According to r2SCAN+rVV10, a surface Al atom (bonded to 6 Ni and 4 Al, and to Cl of the adsorbate; level with the adsorbate-free surface's top heavy atom; one of 2 alike) beside reacted SiMe2Cl2 (split into C2H6ClSi (on Al and Ni) and Cl (on Al and Ni)) on pristine NiAl(110) (adsorption density 1.08 nm⁻²) (remark: other products may be lower) has a shortest bond length Al-Ni of 2.43 Å, a longest bond length Al-Ni of 2.58 Å, a shortest bond length Al-Al of 2.88 Å, a longest bond length Al-Al of 2.96 Å and a bond length Al-Cl (to the adsorbate) of 2.31 Å.